According to DFT-PBEsol, AlLaZnIn2 intermetallic [I4mm, No. 107] has a resistivity times mean free path, ρλ (in the basal plane) of 25.27 10⁻¹⁶ Ω m², a resistivity times mean free path, ρλ (along c) of 41.46 10⁻¹⁶ Ω m², a Poisson's ratio (Hill average) of 0.280, a longitudinal speed of sound in a polycrystal of 4.111 km/s, a transverse speed of sound in a polycrystal of 2.274 km/s and an elastic Debye temperature of 266.8 K.

According to DFT (r2SCAN), γ-TiAl [P4/mmm] has a resistivity times mean free path, ρλ (in the basal plane) of 8.536 10⁻¹⁶ Ω m² and a resistivity times mean free path, ρλ (along c) of 10.80 10⁻¹⁶ Ω m².

According to DFT (LDA), TaAl intermetallic [P-6m2, No. 187] has a resistivity times mean free path, ρλ (in the basal plane) of 7.999 10⁻¹⁶ Ω m² and a resistivity times mean free path, ρλ (along c) of 22.45 10⁻¹⁶ Ω m².

According to r2SCAN+rVV10, CaF2-type nickel disilicide (+2% equibiaxial strain in (001)) has a resistivity times mean free path, ρλ (in the basal plane) of 13.15 10⁻¹⁶ Ω m², a resistivity times mean free path, ρλ (along c) of 15.35 10⁻¹⁶ Ω m², an energy relative to the unstrained cell of 5.412 meV/atom and a mean in-plane stress, positive in tension of 3.189 GPa.

According to DFT-PBEsol, Zr2RuN3 (zirconium ruthenium nitride) [P-3m1, No. 164] has a resistivity times mean free path, ρλ (in the basal plane) of 14.14 10⁻¹⁶ Ω m², a resistivity times mean free path, ρλ (along c) of 10.03 10⁻¹⁶ Ω m², a Poisson's ratio (Hill average) of 0.259, a longitudinal speed of sound in a polycrystal of 7.925 km/s, a transverse speed of sound in a polycrystal of 4.521 km/s and an elastic Debye temperature of 675.3 K.

At the DFT-PBEsol level, Ca4MgAg intermetallic [P4/mmm, No. 123] shows a resistivity times mean free path, ρλ (in the basal plane) of 13.49 10⁻¹⁶ Ω m², a resistivity times mean free path, ρλ (along c) of 17.14 10⁻¹⁶ Ω m², a Poisson's ratio (Hill average) of 0.276, a longitudinal speed of sound in a polycrystal of 4.108 km/s, a transverse speed of sound in a polycrystal of 2.287 km/s and an elastic Debye temperature of 240.0 K.

According to DFT (r2SCAN), Ir2GaAl intermetallic [P4/mmm, No. 123] has a resistivity times mean free path, ρλ (in the basal plane) of 19.49 10⁻¹⁶ Ω m² and a resistivity times mean free path, ρλ (along c) of 22.08 10⁻¹⁶ Ω m².

According to DFT-PBEsol, TiZrCu intermetallic [I4mm, No. 107] has a resistivity times mean free path, ρλ (in the basal plane) of 14.22 10⁻¹⁶ Ω m² and a resistivity times mean free path, ρλ (along c) of 18.11 10⁻¹⁶ Ω m².

At the DFT-PBEsol level, YGaSi2 (yttrium gallium silicide) [P4/mmm, No. 123] shows a resistivity times mean free path, ρλ (in the basal plane) of 9.571 10⁻¹⁶ Ω m², a resistivity times mean free path, ρλ (along c) of 9.047 10⁻¹⁶ Ω m², a Poisson's ratio (Hill average) of 0.288, a longitudinal speed of sound in a polycrystal of 5.374 km/s, a transverse speed of sound in a polycrystal of 2.933 km/s and an elastic Debye temperature of 373.5 K.

At the DFT (r2SCAN) level, Y2ZnGa [P4/mmm] shows a resistivity times mean free path, ρλ (in the basal plane) of 16.10 10⁻¹⁶ Ω m² and a resistivity times mean free path, ρλ (along c) of 23.45 10⁻¹⁶ Ω m².

According to DFT (r2SCAN), AuCd2Ga [R3m] (on the lattice of AuIn2Ga) has a resistivity times mean free path, ρλ (in the basal plane) of 11.43 10⁻¹⁶ Ω m² and a resistivity times mean free path, ρλ (along c) of 10.57 10⁻¹⁶ Ω m².

At the DFT-PBEsol level, ScHfZr2N (scandium hafnium zirconium nitride) [P4/mmm, No. 123] shows a resistivity times mean free path, ρλ (in the basal plane) of 11.54 10⁻¹⁶ Ω m², a resistivity times mean free path, ρλ (along c) of 15.22 10⁻¹⁶ Ω m², a Poisson's ratio (Hill average) of 0.267, a longitudinal speed of sound in a polycrystal of 5.553 km/s, a transverse speed of sound in a polycrystal of 3.130 km/s and an elastic Debye temperature of 393.8 K.

At the DFT-PBEsol level, CuAgSn intermetallic [P4/nmm, No. 129] shows a resistivity times mean free path, ρλ (in the basal plane) of 8.685 10⁻¹⁶ Ω m², a resistivity times mean free path, ρλ (along c) of 11.47 10⁻¹⁶ Ω m², a Poisson's ratio (Hill average) of 0.424, a longitudinal speed of sound in a polycrystal of 3.504 km/s, a transverse speed of sound in a polycrystal of 1.274 km/s and an elastic Debye temperature of 161.2 K.

At the DFT (r2SCAN) level, CuInSb (copper indium antimonide) [P3m1, No. 156] (same cell size and shape as AuInSb) shows a resistivity times mean free path, ρλ (in the basal plane) of 10.68 10⁻¹⁶ Ω m² and a resistivity times mean free path, ρλ (along c) of 11.04 10⁻¹⁶ Ω m².

At the DFT-PBEsol level, TiIr2Zn [P4/mmm] shows a resistivity times mean free path, ρλ (in the basal plane) of 38.03 10⁻¹⁶ Ω m², a resistivity times mean free path, ρλ (along c) of 27.87 10⁻¹⁶ Ω m², a Poisson's ratio (Hill average) of 0.329, a longitudinal speed of sound in a polycrystal of 5.037 km/s, a transverse speed of sound in a polycrystal of 2.540 km/s and an elastic Debye temperature of 352.9 K.

According to DFT-PBEsol, YHfIn2 intermetallic [P4/mmm, No. 123] has a resistivity times mean free path, ρλ (in the basal plane) of 19.47 10⁻¹⁶ Ω m² and a resistivity times mean free path, ρλ (along c) of 9.661 10⁻¹⁶ Ω m².